According to r²SCAN, VSi2O6 (space group P-1) (remark: the magnetic order is undecided) has a maximum magnetic moment on an individual atom of 0.76 μ_B, a magnetic polarization J of 0.11 T and an energetic preference for ferromagnetism over the lowest-lying alternative ordering of 0.0 meV per magnetic atom.